Relaxed structures from a DFT study of these cases:
- Zr in place of one Ta atom 0.6 Å below the N-terminated ε-TaN(10-11) surface
- Zr in place of one Ta atom 0.9 Å below the N-terminated ε-TaN(10-11) surface
- Zr in place of one Ta atom 3.3 Å below the N-terminated ε-TaN(10-11) surface
- Zr in place of one Ta atom 3.7 Å below the N-terminated ε-TaN(10-11) surface

They can include metastable forms, forms that only their symmetry keeps from distorting, and reference structures, such as a clean host or a free molecule. Many lattices were held, and may come from another functional. Learned potentials proposed many of the starting structures, and made any amorphous part.

A slab (45 N, 44 Ta and 1 Zr atoms), relaxed in rev-vdW-DF2 with the first 33 atoms held:
90
Lattice="9.488 0 0 -3.4012 8.8574 0 0 0 25.2" pbc="T T F"
N 0.359 2.33 5.5
N 5.551 5.282 5.5
N 1.255 8.235 5.5
Ta 6.535 0.306 6.053
Ta 2.239 3.258 6.053
Ta -2.057 6.211 6.053
Ta 0.359 0.523 6.462
N 7.238 2.316 6.462
Ta 5.551 3.475 6.462
N 2.942 5.268 6.462
Ta 1.254 6.428 6.462
N -1.355 8.221 6.462
Ta 3.671 0.74 6.87
Ta -0.625 3.692 6.87
Ta 4.566 6.645 6.87
N 3.864 2.828 7.423
N -0.433 5.78 7.423
N 4.759 8.732 7.423
N 5.551 0.68 7.949
N 1.254 3.633 7.949
N 6.446 6.585 7.949
Ta 7.431 1.608 8.502
Ta 3.134 4.561 8.502
Ta -1.162 7.513 8.502
N 2.942 0.666 8.91
Ta 1.254 1.825 8.91
N -1.355 3.619 8.91
Ta 6.446 4.778 8.91
N 3.837 6.571 8.91
Ta 2.15 7.73 8.91
Ta 4.566 2.043 9.318
Ta 0.27 4.995 9.318
Ta 5.462 7.948 9.318
N -0.429 1.18 9.876
N 4.764 4.131 9.879
N 0.466 7.084 9.876
N 6.445 1.981 10.406
N 2.15 4.933 10.403
N -2.147 7.883 10.405
Ta -0.266 8.819 10.95
Ta 8.327 2.917 10.952
Ta 4.034 5.868 10.953
Ta 6.45 0.174 11.357
N 3.838 1.971 11.366
Ta 2.153 3.128 11.357
N -0.46 4.926 11.368
Ta -2.146 6.079 11.363
N 4.735 7.877 11.367
Ta 0.273 0.396 11.773
Ta 5.466 3.35 11.783
Ta 1.168 6.301 11.773
N 0.467 2.489 12.319
N 5.661 5.438 12.33
N 1.362 8.392 12.316
N 2.154 0.326 12.847
N 3.049 6.241 12.845
N 7.346 3.288 12.854
Ta 4.032 1.264 13.414
Ta -0.268 4.219 13.424
Ta 4.935 7.171 13.424
N 9.041 0.314 13.808
Ta 7.357 1.474 13.803
N 4.737 3.272 13.821
Ta 3.052 4.428 13.798
N 0.437 6.222 13.806
Ta -1.249 7.378 13.821
Ta 1.168 1.696 14.216
Ta 6.361 4.659 14.248
Ta 2.059 7.603 14.221
N 5.657 0.835 14.754
N 1.365 3.787 14.751
N 6.544 6.739 14.788
N 3.04 1.597 15.287
N -1.242 4.545 15.318
N 3.937 7.515 15.29
Ta 4.936 2.627 15.898
Ta 0.691 5.583 15.876
Ta 5.874 8.551 15.893
Ta 8.186 2.687 16.21
N 5.549 4.604 16.25
Ta 3.862 5.664 16.217
Ta -0.399 8.609 16.222
N 0.444 1.68 16.265
N 1.351 7.566 16.289
Ta 6.381 0.128 16.553
Ta 2.079 3.075 16.555
Zr -2.244 5.995 16.731
N 6.533 2.031 17.112
N 2.232 4.968 17.126
N -2.043 8.008 17.132

A slab (45 N, 44 Ta and 1 Zr atoms), relaxed in rev-vdW-DF2 with the first 33 atoms held:
90
Lattice="9.488 0 0 -3.4012 8.8574 0 0 0 25.2" pbc="T T F"
N 0.359 2.33 5.5
N 5.551 5.282 5.5
N 1.255 8.235 5.5
Ta 6.535 0.306 6.053
Ta 2.239 3.258 6.053
Ta -2.057 6.211 6.053
Ta 0.359 0.523 6.462
N 7.238 2.316 6.462
Ta 5.551 3.475 6.462
N 2.942 5.268 6.462
Ta 1.254 6.428 6.462
N -1.355 8.221 6.462
Ta 3.671 0.74 6.87
Ta -0.625 3.692 6.87
Ta 4.566 6.645 6.87
N 3.864 2.828 7.423
N -0.433 5.78 7.423
N 4.759 8.732 7.423
N 5.551 0.68 7.949
N 1.254 3.633 7.949
N 6.446 6.585 7.949
Ta 7.431 1.608 8.502
Ta 3.134 4.561 8.502
Ta -1.162 7.513 8.502
N 2.942 0.666 8.91
Ta 1.254 1.825 8.91
N -1.355 3.619 8.91
Ta 6.446 4.778 8.91
N 3.837 6.571 8.91
Ta 2.15 7.73 8.91
Ta 4.566 2.043 9.318
Ta 0.27 4.995 9.318
Ta 5.462 7.948 9.318
N -0.429 1.179 9.877
N 4.763 4.131 9.877
N 0.467 7.084 9.878
N 6.445 1.979 10.405
N 2.149 4.932 10.405
N -2.146 7.886 10.405
Ta 8.328 2.915 10.951
Ta 4.032 5.867 10.951
Ta -0.264 8.821 10.952
Ta 6.447 0.174 11.359
N 3.837 1.972 11.367
Ta 2.152 3.126 11.359
N -0.458 4.924 11.368
Ta -2.141 6.084 11.366
N 4.733 7.878 11.365
Ta 0.274 0.398 11.775
Ta 5.465 3.348 11.775
Ta 1.168 6.302 11.778
N 0.467 2.487 12.322
N 5.659 5.439 12.32
N 1.362 8.391 12.321
N 7.347 3.284 12.848
N 3.049 6.239 12.849
N 2.157 0.329 12.851
Ta 4.032 1.267 13.423
Ta -0.265 4.219 13.42
Ta 4.931 7.172 13.416
N 9.037 0.312 13.809
Ta 7.357 1.472 13.806
N 4.741 3.271 13.811
Ta 3.054 4.429 13.807
N 0.437 6.222 13.818
Ta -1.248 7.376 13.804
Ta 1.169 1.692 14.228
Ta 6.354 4.647 14.224
Ta 2.058 7.599 14.235
N 5.657 0.836 14.759
N 1.353 3.793 14.755
N 6.547 6.735 14.762
N 3.049 1.646 15.283
N -1.257 4.54 15.298
N 3.946 7.505 15.286
Ta 4.954 2.652 15.893
Ta 0.645 5.603 15.899
Ta 5.841 8.537 15.908
Ta 8.186 2.69 16.223
Ta 3.851 5.657 16.224
N 0.456 1.666 16.295
N 5.603 4.639 16.28
N 1.396 7.557 16.313
Zr -0.425 8.646 16.38
Ta 2.079 3.088 16.545
Ta 6.385 0.128 16.55
Ta -2.247 6.02 16.568
N 6.529 2.032 17.116
N 2.211 4.977 17.127
N -2.203 7.864 17.203

A slab (45 N, 44 Ta and 1 Zr atoms), relaxed in rev-vdW-DF2 with the first 33 atoms held:
90
Lattice="9.488 0 0 -3.4012 8.8574 0 0 0 25.2" pbc="T T F"
N 0.359 2.33 5.5
N 5.551 5.282 5.5
N 1.255 8.235 5.5
Ta 6.535 0.306 6.053
Ta 2.239 3.258 6.053
Ta -2.057 6.211 6.053
Ta 0.359 0.523 6.462
N 7.238 2.316 6.462
Ta 5.551 3.475 6.462
N 2.942 5.268 6.462
Ta 1.254 6.428 6.462
N -1.355 8.221 6.462
Ta 3.671 0.74 6.87
Ta -0.625 3.692 6.87
Ta 4.566 6.645 6.87
N 3.864 2.828 7.423
N -0.433 5.78 7.423
N 4.759 8.732 7.423
N 5.551 0.68 7.949
N 1.254 3.633 7.949
N 6.446 6.585 7.949
Ta 7.431 1.608 8.502
Ta 3.134 4.561 8.502
Ta -1.162 7.513 8.502
N 2.942 0.666 8.91
Ta 1.254 1.825 8.91
N -1.355 3.619 8.91
Ta 6.446 4.778 8.91
N 3.837 6.571 8.91
Ta 2.15 7.73 8.91
Ta 4.566 2.043 9.318
Ta 0.27 4.995 9.318
Ta 5.462 7.948 9.318
N -0.431 1.18 9.874
N 4.765 4.131 9.879
N 0.469 7.083 9.878
N 6.445 1.978 10.407
N 2.151 4.932 10.41
N -2.147 7.888 10.402
Ta 8.324 2.921 10.948
Ta -0.265 8.82 10.947
Ta 4.031 5.863 10.956
Ta 6.441 0.172 11.362
N 3.846 1.972 11.367
Ta 2.158 3.125 11.36
N -0.458 4.933 11.366
Ta -2.14 6.088 11.37
N 4.728 7.874 11.363
Ta 0.268 0.396 11.763
Ta 5.469 3.347 11.783
Ta 1.171 6.301 11.784
N 0.46 2.501 12.299
N 5.662 5.433 12.326
N 1.356 8.392 12.323
N 2.141 0.346 12.812
N 7.351 3.282 12.848
N 3.051 6.221 12.865
Ta 4.015 1.268 13.424
Ta -0.265 4.233 13.419
Ta 4.932 7.162 13.409
N 9.029 0.309 13.793
Ta 7.341 1.473 13.817
N 4.763 3.242 13.836
Ta 3.062 4.389 13.836
N 0.434 6.243 13.822
Ta -1.246 7.41 13.804
Ta 1.154 1.71 14.182
Ta 6.369 4.641 14.231
Ta 2.055 7.616 14.234
N 5.625 0.854 14.812
N 1.322 3.807 14.753
N 6.564 6.738 14.76
N -1.239 4.551 15.31
N 3.95 7.498 15.258
Ta 5.019 2.603 15.938
Ta 0.67 5.622 15.891
Ta 5.883 8.534 15.874
N 0.521 1.638 16.225
Ta 8.243 2.678 16.202
Ta 3.884 5.672 16.218
N 5.629 4.613 16.297
N 1.403 7.595 16.342
Zr -0.39 8.758 16.415
Ta 6.48 0.082 16.562
Ta 2.126 3.029 16.565
Ta -2.214 6.052 16.575
N 6.643 1.982 17.139
N 2.26 4.956 17.107
N 3.586 1.87 17.202
N -2.134 7.897 17.192

A slab (45 N, 44 Ta and 1 Zr atoms), relaxed in rev-vdW-DF2 with the first 33 atoms held:
90
Lattice="9.488 0 0 -3.4012 8.8574 0 0 0 25.2" pbc="T T F"
N 0.359 2.33 5.5
N 5.551 5.282 5.5
N 1.255 8.235 5.5
Ta 6.535 0.306 6.053
Ta 2.239 3.258 6.053
Ta -2.057 6.211 6.053
Ta 0.359 0.523 6.462
N 7.238 2.316 6.462
Ta 5.551 3.475 6.462
N 2.942 5.268 6.462
Ta 1.254 6.428 6.462
N -1.355 8.221 6.462
Ta 3.671 0.74 6.87
Ta -0.625 3.692 6.87
Ta 4.566 6.645 6.87
N 3.864 2.828 7.423
N -0.433 5.78 7.423
N 4.759 8.732 7.423
N 5.551 0.68 7.949
N 1.254 3.633 7.949
N 6.446 6.585 7.949
Ta 7.431 1.608 8.502
Ta 3.134 4.561 8.502
Ta -1.162 7.513 8.502
N 2.942 0.666 8.91
Ta 1.254 1.825 8.91
N -1.355 3.619 8.91
Ta 6.446 4.778 8.91
N 3.837 6.571 8.91
Ta 2.15 7.73 8.91
Ta 4.566 2.043 9.318
Ta 0.27 4.995 9.318
Ta 5.462 7.948 9.318
N -0.43 1.18 9.875
N 4.763 4.131 9.877
N 0.468 7.083 9.876
N 6.445 1.977 10.407
N 2.15 4.927 10.404
N -2.149 7.885 10.401
Ta -0.265 8.825 10.95
Ta 8.326 2.917 10.953
Ta 4.033 5.867 10.953
Ta -2.153 6.069 11.339
Ta 6.445 0.171 11.364
N 3.844 1.977 11.363
Ta 2.151 3.125 11.362
N -0.46 4.923 11.366
N 4.731 7.876 11.367
Ta 0.272 0.402 11.774
Ta 5.465 3.348 11.779
Ta 1.173 6.296 11.779
N 0.46 2.493 12.323
N 5.657 5.436 12.324
N 1.354 8.389 12.329
N 2.153 0.39 12.822
N 3.058 6.238 12.849
N 7.344 3.282 12.853
Ta 4.031 1.27 13.42
Ta -0.261 4.218 13.424
Ta 4.928 7.168 13.427
N 9.044 0.308 13.821
Ta 7.359 1.472 13.81
N 4.734 3.265 13.82
Ta 3.056 4.429 13.813
N 0.493 6.185 13.821
Zr -1.242 7.383 13.814
Ta 1.165 1.698 14.229
Ta 6.348 4.643 14.238
Ta 2.062 7.598 14.232
N 5.662 0.838 14.763
N 1.365 3.783 14.771
N 6.496 6.715 14.808
N 3.041 1.594 15.314
N -1.26 4.563 15.302
N 3.928 7.508 15.308
Ta 4.95 2.635 15.905
Ta 0.664 5.591 15.901
Ta 5.849 8.545 15.909
Ta 8.184 2.713 16.233
Ta 3.884 5.656 16.237
N 0.434 1.678 16.296
N 5.616 4.611 16.303
N 1.337 7.584 16.305
Ta -0.398 8.626 16.29
Ta 6.373 0.135 16.562
Ta 2.082 3.078 16.567
Ta -2.235 6.031 16.579
N 6.534 2.034 17.124
N 2.237 4.981 17.127
N -2.067 7.932 17.14

A slab (45 N, 44 Ta and 1 Zr atoms), relaxed in rev-vdW-DF2 with the first 33 atoms held:
90
Lattice="9.488 0 0 -3.4012 8.8574 0 0 0 25.2" pbc="T T F"
N 0.359 2.33 5.5
N 5.551 5.282 5.5
N 1.255 8.235 5.5
Ta 6.535 0.306 6.053
Ta 2.239 3.258 6.053
Ta -2.057 6.211 6.053
Ta 0.359 0.523 6.462
N 7.238 2.316 6.462
Ta 5.551 3.475 6.462
N 2.942 5.268 6.462
Ta 1.254 6.428 6.462
N -1.355 8.221 6.462
Ta 3.671 0.74 6.87
Ta -0.625 3.692 6.87
Ta 4.566 6.645 6.87
N 3.864 2.828 7.423
N -0.433 5.78 7.423
N 4.759 8.732 7.423
N 5.551 0.68 7.949
N 1.254 3.633 7.949
N 6.446 6.585 7.949
Ta 7.431 1.608 8.502
Ta 3.134 4.561 8.502
Ta -1.162 7.513 8.502
N 2.942 0.666 8.91
Ta 1.254 1.825 8.91
N -1.355 3.619 8.91
Ta 6.446 4.778 8.91
N 3.837 6.571 8.91
Ta 2.15 7.73 8.91
Ta 4.566 2.043 9.318
Ta 0.27 4.995 9.318
Ta 5.462 7.948 9.318
N -0.429 1.179 9.877
N 4.765 4.134 9.875
N 0.468 7.08 9.877
N 6.447 1.981 10.407
N 2.151 4.928 10.404
N -2.151 7.883 10.404
Ta 8.328 2.915 10.954
Ta 4.034 5.865 10.954
Ta -0.266 8.816 10.954
N 3.838 1.977 11.329
Ta 6.447 0.173 11.362
Ta 2.151 3.125 11.362
N -0.457 4.921 11.369
Ta -2.141 6.08 11.36
N 4.729 7.875 11.368
Ta 0.264 0.393 11.781
Ta 5.466 3.353 11.78
Ta 1.174 6.293 11.777
N 0.466 2.486 12.33
N 5.663 5.447 12.324
N 1.369 8.352 12.308
N 2.114 0.32 12.837
N 7.348 3.29 12.853
N 3.056 6.233 12.855
Zr 4.035 1.265 13.435
Ta -0.261 4.218 13.425
Ta 4.928 7.173 13.425
N 9.029 0.315 13.826
Ta 7.359 1.481 13.819
N 4.764 3.305 13.841
Ta 3.062 4.431 13.822
N 0.446 6.216 13.82
Ta -1.238 7.382 13.813
Ta 1.157 1.693 14.244
Ta 6.362 4.661 14.233
Ta 2.068 7.593 14.238
N 5.691 0.827 14.808
N 1.361 3.788 14.773
N 6.555 6.75 14.767
N -1.252 4.556 15.308
N 3.943 7.496 15.317
N 3.024 1.616 15.387
Ta 4.965 2.655 15.917
Ta 0.653 5.599 15.905
Ta 5.842 8.55 15.907
Ta 8.175 2.712 16.245
Ta 3.88 5.651 16.246
Ta -0.415 8.598 16.242
N 0.418 1.685 16.306
N 5.636 4.641 16.299
N 1.339 7.584 16.297
Ta 6.388 0.128 16.582
Ta 2.057 3.093 16.58
Ta -2.213 6.045 16.564
N 6.528 2.033 17.144
N 2.22 4.998 17.134
N -2.072 7.939 17.136
